Simulation summary

[PBEsol] Mg-Pt-Bi compound Mg3Pt12Bi (space group P4/mmm), neutral V_Mg center (site 2 of 2), 32-atom host supercell: density of states N(E) averaged over approximately E_F ± 0.4 eV = 0.710 states/eV per atom
[PET-OMat-S+D3(BJ) (machine-learned potential)] mercury zinc telluride HgZn4Te5 (space group I-4m2), S_Te center (site 1 of 3), on 1 of 25 sublattice sites: substitution energy E_sub = -0.6 eV
[PET-OMat-S (machine-learned potential)] Ti-Ni-Al compound Ti2NiAl3 (space group P63/mmc): cell volume per atom = 15 Å³ per atom
[HSE06] cadmium mercury telluride Cd5Hg3Te8 (space group P-4): calculated max. energy gap near E_F = 0.876 eV, calculated electronic gap between occupied and empty levels = 0.876 eV